Computed values

crystal & case & functional & remark & result \\
\hline
water attack on cluster-modeled SiGe (Ge(SiH$_3$)$_3$-SiH$_3$) with Ge-Si bond rupture in aqueous solution & 3 additional explicit water molecules, pure water, direct pathway without an adduct & LC-ωPBE-D3(BJ)/SMD//B3LYP-D4 & this method missed its lab check & free energy of the pre-reaction complex with respect to the isolated reactants at 25 °C 23.9 kJ/mol; Gibbs energy of activation Δ‡G at 25 °C referenced to the separated reactants (Ge–O bond making, Ge–Si bond breaking, hydrogen transfer) 224.2 kJ/mol; ΔG$_{PC}$ relative to isolated reactants (T = 25 °C) 47.9 kJ/mol \\
gaseous AlMe(OEt)⁻ & singlet, anion of: ethoxo(methyl)aluminium & ωB97X-D3(BJ) & - & zero-point energy E$_{ZP}$ 2.830 eV \\
O-deficient, Fe-doped monoclinic ZrO$_2$ (P21/c), 12.5% of cation sites holding Fe and 3.12% of O sites empty for charge neutrality & zero external stress, random alloy modelled by one Zr$_{28}$Fe$_4$O$_{62}$ SQS & r2SCAN+rVV10 & - & volumetric mass density 5.680 g/cm³; effective polar phonon frequency 336 cm-1 \\
zinc blende Al$_{0.75}$Sc$_{0.25}$N doped with Si on 12.5% of cation sites, charge-compensated by cation vacancies on 4.17% of cation sites & zero external stress, random alloy modelled by one Al$_{28}$Sc$_{12}$Si$_6$N$_{48}$ SQS & HSE06 on r2SCAN+rVV10 geometries & not checked against measurements & ΔE vs. wurtzite (B4) 89.7 meV per formula unit \\